transition state of the gas-phase ligand exchange Ru(CH2CHCH2)2(cod) + AlCl3 → Ru(CH2CHCH2)(cod)Cl + Al(CH2CHCH2)Cl2, singlet path, step 1 of 2; cod: 1,5-cyclooctadiene | ωB97X-D3(BJ) | separation of the aluminum and carbon atoms between which the reaction forms a bond: 2.05 Å | bond order (Mayer) of the Al–C bond formed on going from reactants to products: 0.80
the transition state of the gas-phase protolysis AlH(CH3)2 + CH3CH(CH3)OH → AlH(CH3CH(CH3)O)(CH3) + CH4, singlet path | ωB97X-D3(BJ) | Al-C distance (breaking bond): 2.14 Å | Mayer bond order for the Al-C bond being cleaved: 0.66 | H-O distance (breaking bond): 1.20 Å | Mayer bond order for the H-O bond being cleaved: 0.45 | d(Al–O) of the forming bond: 1.87 Å | Al–O Mayer bond order (forming bond): 0.62
intermediate of the gas-phase ligand exchange ScCp2Cl + AlCl3 → ScCpCl2 + AlCpCl2, spin multiplicity 1, containing both the breaking and the forming bonds | ωB97X-D3(BJ) | separation of the aluminum and carbon atoms between which the reaction forms a bond: 2.04 Å | bond order (Mayer) of the Al–C bond formed on going from reactants to products: 0.91
intermediate of the gas-phase ligand exchange Ru(CH3)Cp(CO)2 + AlCl3 → Ru(CH3)Cl(CO)2 + AlCpCl2, spin multiplicity 1, containing both the breaking and the forming bonds | ωB97X-D3(BJ) | separation of the aluminum and carbon atoms between which the reaction forms a bond: 1.99 Å | bond order (Mayer) of the Al–C bond formed on going from reactants to products: 1.06
reactant complex of the gas-phase ligand exchange Pt(CH3)3Cp + AlCl3 → Pt(CH3)2CpCl + Al(CH3)Cl2, calculated as a singlet | ωB97X-D3(BJ) | separation of the aluminum and carbon atoms between which the reaction forms a bond: 4.21 Å | bond order (Mayer) of the Al–C bond formed on going from reactants to products: 0.00